At the HSE12s level, HfZrTa4Mo2C6 (space group #6) shows a calculated E_gap of 0.00 eV.